First-principles data

* ZrAuGa [P63mc]: PET-OMat-S (machine-learned potential) elastic constant C44 62.93 GPa, Poisson's ratio (Hill average) 0.290, longitudinal speed of sound in a polycrystal 4.301 km/s, transverse speed of sound in a polycrystal 2.339 km/s, elastic Debye temperature 291.7 K
* BaMnWO6 [P312], +1% uniaxial strain along [11-20]: DFT-PBEsol largest spin moment on one atom 2.524 μB, energy relative to the unstrained cell 0.585 meV/atom, uniaxial stress, positive in tension 1.332 GPa